DFT results

ZrSe3 [P21/m] by r2SCAN+rVV10 -> computed band gap 0.17 eV; vs measured: optical gap 1.2 eV (ZrSe3 type, optical absorption)
CdZnTe$_2$ [No. 115] by LDA -> lattice constant a 4.380 Å, lattice constant c 6.261 Å
TiZrHf$_2$S$_8$ [No. 12], 2D sheet, number of layers: 1 by PBE+D3(BJ) -> electron affinity 5.56 eV
ScAg2 [I4/mmm], (100) surface, 8.9 Å film by PBE -> computed band gap 0.00 eV
In2SiS [R3m], (11-20) surface, 4.3 Å film by LDA -> mean distance to the nearest neighbour 2.501 Å, distance between the film's outermost nuclei 3.268 Å, shortest distance between two atoms 2.466 Å
FeCoNi [I4mm], (100) surface, 6.1 Å film by r2SCAN -> magnetic moment 1.84 μB per atom
Si2CO6 [C2] by PBE+D3(BJ) -> computed widest gap near the Fermi level 6.535 eV, computed gap between filled and empty levels 6.535 eV
ZnMgS$_2$ [No. 160], (11-20) facet, film thickness 3.9 Å by PET-OMAD-S (machine-learned potential) -> surface energy 0.46 J/m²
CrMo$_3$N$_4$ [No. 187] by PBEsol -> density of states within about 0.2 eV of the Fermi level 0.513 states/eV per atom, shear modulus (Hill average) 226.6 GPa, Young's modulus (Hill average) 566.7 GPa, elastic constant C11 637.7 GPa, elastic constant C12 221.7 GPa, elastic constant C13 219.5 GPa
WNbGe$_2$Si$_2$ [No. 8], (010) facet, film thickness 4.9 Å by rev-vdW-DF2 -> work function 4.85 eV
Si3CGe2 [P3m1], neutral C-on-Ge antisite (site 2 of 2), 24-atom cell by r2SCAN -> density of states within about 0.4 eV of the Fermi level 0.108 states/eV per atom
defect chalcopyrite Ga$_2$HgTe$_4$, Cd substituting for Ga (site 1 of 2), on 1 of 10 sublattice sites by PET-MAD-S 1.6 (machine-learned potential) -> substitution energy 0.38 eV